First-principles data

Cd$_{2}$CoC$_{10}$N$_{4}$O$_{8}$H$_{14}$Cl$_{4}$ (space group P-1, no. 2) / HSE06 (remark: doubtful: two programs disagree under PBEsol) / b: 8.306 Å
CsKZnPb (space group Ama2, no. 40) / PBEsol / bulk elastic modulus: 13 GPa
HfCo8 (space group I4/mmm), spins ferromagnetic / PBEsol / volume: 11.3 Å^3/atom
VSnS$_{3}$Se (space group Ima2, no. 46) / PET-OMat-S (machine-learned potential) / formation energy from the elements: -0.53 eV atom⁻¹
delta-hafnium(III) nitride / PBEsol / elastic modulus C$_{44}$: 123.2 GPa / Hill-averaged Poisson ratio: 0.257 / longitudinal wave speed c$_{L}$ in a polycrystal: 6.073 km/s / shear sound speed (polycrystalline): 3.473 km/s / Debye temperature Θ$_{D}$ from the average sound velocity: 511.7 K; vs experimental value: C44 150 GPa (rock salt), Poisson's ratio 0.25 (cubic), Debye temperature 421 K (B1, calorimetric, computed per mole of metal atoms, not per mole of all atoms, low-temperature specific heat)
NbW$_{2}$Mo$_{4}$ (space group C2/m, no. 12), under 16 GPa pressure / r²SCAN / maximum first-shell bond length around molybdenum: 2.739 Å / relative volume variation: -5.164 %
orthorhombic-I zirconium(IV) oxide, (001) biaxial strain, ε = -0.8% / PET-OMAD-S (machine-learned potential) / E$_{strained}$ − E$_{unstrained}$: 1.559 meV/atom / mean in-plane stress σ$_{∥}$ (positive = tensile): -2.811 GPa
CsKMg2BiSb (space group Aem2) / M05-2X / calculated lowest direct band-gap energy E$_{dir}$: 3.034 eV
V$_{4}$CrS$_{4}$ (space group I4/m, no. 87) / r²SCAN / electronic density of states near the Fermi level (within about 0.2 eV): 0.569 states/eV per atom
AgAlSiTe$_{4}$ (space group I-4, no. 82), under uniaxial strain of +1.6% in the [001] direction / HSE06 / calculated E$_{gap}$: 1.96 eV
Ti7AlN2 (space group Fm-3m) / LDA / volume: 13.6 Å^3/atom
Pb$_{8}$Si$_{7}$C (space group R3m, no. 160) / r²SCAN / ρ: 6.818 g/cm³ / mean NN distance: 2.545 Å / lattice constant a: 4.273 Å / cell parameter along the c axis: 86.24 Å / average Pb-site bond length (first coordination sphere): 2.716 Å